compound	space group	method	result
HfZr2NiIr2Ga3	Amm2, #38	DFT-r2SCAN	unscreened plasma frequency 1.96 eV; rms Fermi velocity ⟨v_F²⟩^(1/2) 2.50 ×10⁵ m/s; λ × ρ_0 39.6 ×10⁻¹⁶ Ω m²; lowest Drude plasma frequency 0.91 eV; largest intraband plasma frequency 3.09 eV; ρλ product along the best axis 18.0 ×10⁻¹⁶ Ω m²
Y4Rh3Ag	P4/mmm, #123	DFT-r2SCAN	elastic stiffness C11 142 GPa; elastic stiffness C12 91.0 GPa; elastic stiffness C13 70.1 GPa; elastic stiffness C33 151 GPa; elastic stiffness C44 35.0 GPa; elastic stiffness C66 30.8 GPa
Sr2CuCl6	P21/c, #14	r2SCAN+U+rVV10	copper site moment 0.60 Bohr magnetons
YFe2Si2B	P4/mmm, #123	DFT-r2SCAN	mean net atomic charge of Y from Bader analysis 1.68 e; mean net atomic charge of Fe from Bader analysis 0.00 e; mean net atomic charge of Si from Bader analysis -0.50 e; mean net atomic charge of B from Bader analysis -0.69 e
CsRb2Pb2Br7	C2/m, #12	r2SCAN shifted to the HSE06 gap + spin-orbit coupling	refractive index n (λ → ∞) 2.02; high-frequency dielectric constant 4.09; RI at 589 nm 2.20; Δn(λ → ∞) 0.085; refractive-index anisotropy at 589 nm 0.150; photon energy hν at the 1 per micron onset of direct absorption 1.64 eV
AgCoCl4	P2/c, #13	DFT-HSE06	theoretical electronic band gap 1.29 eV
Na6Au7Cd16	Fm-3m, #225	DFT-r2SCAN	imaginary dielectric function ε_2 (interband only) at 3 eV 5.0; imaginary dielectric function ε_2 (interband only) at 5 eV 2.2
Cu2AlBS4	I-4, #82	r2SCAN shifted to the HSE06 gap	ordinary refractive index at 589 nm 2.64; c-axis refractive index at 589 nm 2.62